DFT results

Formula  Space group  System  Method  Remark  Result
HfIrCu4  F-43m  -  DFT-PBEsol  -  density of states within about 0.4 eV of the Fermi energy 0.607 states/eV per atom
tetragonal SnInRu  P4/mbm  -  DFT-r2SCAN  -  density of states within about 0.4 eV of the Fermi energy 0.529 states/eV per atom
tetragonal Al4AgPt3Sr2  P-4m2  Ca_Sr, on 1 of 8 sublattice sites  r²SCAN+SOC  -  density of states within about 0.4 eV of the Fermi energy 0.495 states/eV per atom
B2 CoSi  -  Cd_Co, on 1 of 16 sublattice sites  DFT-PBEsol  -  density of states within about 0.4 eV of the Fermi energy 0.710 states/eV per atom; spin polarization near the Fermi level -24.71 %; net spin magnetic moment per cell 5.38 μ_B; max. atomic spin moment ms 0.573 μ_B
cubic Ir3Nb  Pm-3m  Mg_Ir, on 1 of 24 sublattice sites  DFT-r2SCAN  -  density of states within about 0.4 eV of the Fermi energy 0.404 states/eV per atom
Mg5In6Al  Immm  -  DFT-HSE06  -  density of states within about 0.4 eV of the Fermi energy 0.357 states/eV per atom
orthorhombic GaAlIrZr  Cmc21  -  TASK  -  density of states within about 0.4 eV of the Fermi energy 0.401 states/eV per atom
rhombohedral Ga2ZnAgSc4  R-3m  neutral V_Ga, 32-atom host supercell  r²SCAN+SOC  -  density of states within about 0.4 eV of the Fermi energy 0.752 states/eV per atom
SrPdP  P213  In substituting for Pd, 1 in 8  r²SCAN+rVV10  -  density of states within about 0.4 eV of the Fermi energy 0.378 states/eV per atom
TiCoPtCu  Pmmm  -  vdW-DF3-opt2  -  density of states within about 0.4 eV of the Fermi energy 0.433 states/eV per atom
tetragonal Mg3CaBa2  P4/mmm  Hf_Ca, on 1 of 4 sublattice sites  DFT-HSE06  -  density of states within about 0.4 eV of the Fermi energy 0.789 states/eV per atom
orthorhombic Mn4ScLuC4  F222  -  DFT-PBEsol  -  density of states within about 0.4 eV of the Fermi energy 0.711 states/eV per atom
rhombohedral La8As3PSe4  R-3m  Y_La (next to 2 As, 1 P and 3 Se), on 1 of 16 sublattice sites  DFT-r2SCAN  -  density of states within about 0.4 eV of the Fermi energy 0.417 states/eV per atom
orthorhombic Rh4MgSr2Ge3  C222  -  SG4  -  density of states within about 0.4 eV of the Fermi energy 0.437 states/eV per atom
orthorhombic RhNb  Pmma  -  r²SCAN+SOC  -  density of states within about 0.4 eV of the Fermi energy 0.855 states/eV per atom
hexagonal CrMoW2N4  P-62m  -  DFT-PBEsol  -  density of states within about 0.4 eV of the Fermi energy 0.518 states/eV per atom; spin polarization near the Fermi level 2.53 %
Sc5Se4S  I4/m  neutral S-on-Se antisite, 30-atom cell  r²SCAN+rVV10  doubtful: the average over energy may be far from the value at the Fermi level itself, and can even change the other way  density of states within about 0.4 eV of the Fermi energy 0.490 states/eV per atom
triclinic NbTa3Ti4C8  P-1  -  BEEF-vdW  -  density of states within about 0.4 eV of the Fermi energy 0.308 states/eV per atom
tetragonal Al5Ni2PtCo2  P4mm  neutral Al_Ni (site 1 of 2), 40-atom host supercell  DFT-r2SCAN  -  density of states within about 0.4 eV of the Fermi energy 0.430 states/eV per atom
monoclinic Al2PdPt2Zr3Mg  Cm  neutral Al_Pt, 27-atom host supercell  DFT-PBEsol  -  density of states within about 0.4 eV of the Fermi energy 0.523 states/eV per atom
rhombohedral TaS2  R-3m  Sn_Ta, on 1 of 8 sublattice sites  rVV10  -  density of states within about 0.4 eV of the Fermi energy 0.492 states/eV per atom
trigonal ordered Ta0.5Nb0.5N  P-3m1  neutral V_N, 36-atom host supercell  optB88-vdW  -  density of states within about 0.4 eV of the Fermi energy 0.386 states/eV per atom
rhombohedral Al3Mo2V2  R-3m  Ta_Mo, on 1 of 8 sublattice sites  DFT-r2SCAN  -  density of states within about 0.4 eV of the Fermi energy 0.602 states/eV per atom
trigonal TaHf4Se10  P-3m1  -  DFT-r2SCAN  -  density of states within about 0.4 eV of the Fermi energy 0.185 states/eV per atom
orthorhombic ordered Sr0.5Ca0.5Ag  Pmma  neutral V_Ag (next to 2 Ag, 6 Ca and 1 Sr), 32-atom host supercell  DFT-PBEsol  -  density of states within about 0.4 eV of the Fermi energy 0.584 states/eV per atom
tetragonal Fe2SrPAs  I4mm  neutral V_Fe, 25-atom host supercell  HISS  -  density of states within about 0.4 eV of the Fermi energy 0.253 states/eV per atom
trigonal CoLa6Te2  P31m  Sr_La (13-fold site), on 1 of 18 sublattice sites  DFT-r2SCAN  -  density of states within about 0.4 eV of the Fermi energy 1.018 states/eV per atom
cubic GaCo7  Fm-3m  Si_Ga, on 1 of 4 sublattice sites  DFT-r2SCAN  -  density of states within about 0.4 eV of the Fermi energy 0.752 states/eV per atom; spin polarization near the Fermi level -61.36 %; max. atomic spin moment ms 1.896 μ_B
ZrTi3Mn2  P4/mmm  -  DFT (LDA)  -  density of states within about 0.4 eV of the Fermi energy 1.242 states/eV per atom
trigonal In3Co2Zr3  P31m  neutral Zr_Co, 24-atom host supercell  DFT-PBEsol  -  density of states within about 0.4 eV of the Fermi energy 0.713 states/eV per atom
rhombohedral InTi2N  R3m  O_N, on 1 of 7 sublattice sites  DFT-PBEsol  doubtful: the average over energy may be far from the value at the Fermi level itself, and can even change the other way  density of states within about 0.4 eV of the Fermi energy 0.530 states/eV per atom
D019 Ir3W  -  Pt_W, on 1 of 6 sublattice sites  DFT-r2SCAN  -  density of states within about 0.4 eV of the Fermi energy 0.670 states/eV per atom